Crystal  System  Method  Remark  Result
gaseous IrBr2  name: iridium dibromide  ωB97M-V//ωB97X-D3(BJ)  not checked against measurements  vertical IP 9.79 eV; vertical EA 3.05 eV; AEA 3.18 eV; vertical detachment energy of the anion 3.28 eV
gaseous triethylaluminium (AlEt3)  C atom (bonded to 3 H and C; one of 3 alike), isolated molecule  r2SCAN on r2SCAN+rVV10 geometries  -  initial-state Bader charge of C (no core hole) -0.02 e; Q$_{Bader}$ of C (final state, incl. core-hole charge) -1.09 e
HfBr4 adsorbed on bare θ-TaN(0001), ending in Ta  coverage 1.12 per nm², reacted: split into HfBr2 (on Ta) and 2 × Br (on Ta), 2 Br-Hf bonds opened  rev-vdW-DF2  the same calculation in r2SCAN+rVV10 missed its lab check; the surface is metastable, as it has a lower form; other products may be lower  reactive chemisorption energy, gas-phase reference (negative = exothermic) -4.54 eV
otherwise clean Si(001)-2×1 with one P atom occupying the closest equivalent top site that is not bonded to the site  reaction H* + H* → H2(g) (recombinative desorption) at the two atoms of one dimer (Si-H and Si-H), 2.36 nm² cell  r2SCAN+rVV10  this method missed its lab check on barriers  activation barrier 2.57 eV; activation energy of the reverse reaction starting from the adsorbed products 0.49 eV
gas-phase reaction HfCpCl3 → HfCl3 + Cp  -  a collision-limit estimate on ωB97M-V//PBE0-D3(BJ)  not checked against measurements  common logarithm of an upper bound on the high-pressure-limit rate constant in s⁻¹ at 200 °C -27.3; common logarithm of an upper bound on the high-pressure-limit rate constant in s⁻¹ at 300 °C -19.0; common logarithm of an upper bound on the high-pressure-limit rate constant in s⁻¹ at 400 °C -13.1
Gd-doped wurtzite AlN with Gd on 16.7% of cation sites  stress-free, one quasi-random Al40Gd8N48 cell, single domain  r2SCAN+rVV10  this method missed its lab check  piezoelectric charge coefficient (d33) 8.0 pm/V; piezoelectric charge coefficient (d31) -3.6 pm/V; piezoelectric charge coefficient (d15) -4.5 pm/V; d$_{33,f}$ with in-plane substrate clamping, along c 5.24 pm/V
gaseous SnOBr  name: bromooxotin  ωB97M-V//ωB97X-D3(BJ)  not checked against measurements  vertical IP 10.01 eV; adiabatic ionisation energy to the rearranged cation 8.26 eV; vertical EA 2.77 eV; AEA 3.22 eV; vertical detachment energy of the anion 3.57 eV
gaseous Li(Me-amd)  name: (N,N'-dimethylacetamidinato)lithium  ωB97M-V//ωB97X-D3(BJ)  not checked against measurements  vertical IP 6.77 eV; adiabatic ionisation potential (AIP) 6.52 eV
amorphous InGaZnO_x (In/Ga/Zn molar ratio 2/1/1)  O atom (bonded to 2 In, 1 Ga and 1 Zn; 2.78 Å from the defect) at an O vacancy holding one H (charge -1; as H on metal; the missing O was bonded to 1 In, 1 Ga and 1 Zn; nearest metals In at 2.2 Å, In at 2.6 Å, Ga at 3.3 Å, Zn at 3.6 Å and Ga at 3.8 Å)  HSE06 on r2SCAN geometries  such values missed their lab check; a learned potential made the glass; it may ionize in a larger cell; metals trap two of the electrons, and in HSE06 such forms are almost never as stable as charge +1; includes a lasting rearrangement of the glass  ¹⁷O C_Q 3.45 MHz
CH$_{3}$C_ad → CH$_{2}$C_ad + H_ad on δ-Ni$_{2}$Si (100) (Ni-terminated, axes b < a < c)  -  harmonic transition-state theory on rev-vdW-DF2  this method missed its lab check on barriers  log₁₀ of the forward rate constant k$_{f}$ (s⁻¹) at 200 °C 9.3; log₁₀ of the forward rate constant k$_{f}$ (s⁻¹) at 300 °C 10.0; log₁₀ of the forward rate constant k$_{f}$ (s⁻¹) at 400 °C 10.4; log10 of the site-normalized backward rate constant in s⁻¹ at unit coverages, 300 °C 9.2
amorphous Ta$_{2}$O$_{5}$ surface bearing 4.7 OH groups per nm²  reaction [C2H3O2]H* + Hf(NMe2)4 → [C2H3O2]Hf(NMe2)3* + HNMe2 (Hf(NMe2)4 = tetrakis(dimethylamido)hafnium) at a full inhibitor layer of acetic acid (bound by AcOH + OH* → C2H3O2* + H2O; 3.9 per nm²), 1.27 nm² cell  r2SCAN+rVV10  not checked against measurements; one patch of a glass that a learned potential made; the slab has a lower form  adsorbed-product state energy with respect to the isolated reactants -2.85 eV; reaction energy between isolated reactants and isolated products -2.00 eV
gaseous Ge(OEt)3  name: triethoxogermanium  ωB97X-D3(BJ)  -  center–ligand internuclear distance R(Ge–O) 1.779 Å; angle between two Ge–O bonds 107 °
isolated neutral Pd–Hg atom pair  lowest electronic state found, head-on collision, by centre-of-mass energy  scalar-relativistic ωB97M-V  not checked against measurements  distance of closest approach at 1000 eV 0.750 Å; distance of closest approach at 3000 eV 0.551 Å
the gas-phase dissociative ionization e⁻ + Rh(thd)(CO) → Rh(thd) + CO⁺ + 2 e⁻  thd: 2,2,6,6-tetramethyl-3,5-heptanedionato  B2GP-PLYP-D3(BJ)//ωB97X-D3(BJ)  not checked against measurements; a ground state's spin is unsure  thermochemical threshold at 0 K 16.57 eV
4H-silicon carbide  Zn on the Si site (ZnSi), 4H polytype, charge +1, spin 3/2, on the hexagonal site of Si, about C3v symmetry, nucleus: Zn with 4 C at 2.06 to 2.08 Å, part of the defect, 2.06 Å from the atom with the most spin  HSE06  the isotropic part lacks core polarization  ⁶⁷Zn A-tensor principal value closest to zero -49.2 MHz; ⁶⁷Zn HFC tensor eigenvalue of intermediate magnitude -49.2 MHz; largest-magnitude principal value of the ⁶⁷Zn hyperfine tensor -49.2 MHz
amorphous InGaZnO_x (In/Ga/Zn molar ratio 2/1/2)  O atom (bonded to 1 In and 2 Zn; 3.38 Å from the defect) at an O vacancy (charge +2; the missing O was bonded to 1 In and 3 Zn; nearest metals Zn at 1.8 Å, Zn at 2.7 Å, In at 3.1 Å, Zn at 3.5 Å and Ga at 3.6 Å)  HSE06 on r2SCAN geometries  such values missed their lab check; a learned potential made the glass; includes a lasting rearrangement of the glass  ¹⁷O C_Q 3.88 MHz